rev-vdW-DF2 run on an antiparallel bilayer of PtS2 midway between AbC AcB and AbC BaC stacking, at -4% biaxial strain, sites lettered from the bottom, anions in capitals (remark: not checked against measurements; sensitive to the choice of valence shells) finished: E − E(AbC AcB) = 18.87 meV per unit cell, d_int (distance between the layers' facing atomic planes) = 3.069 Å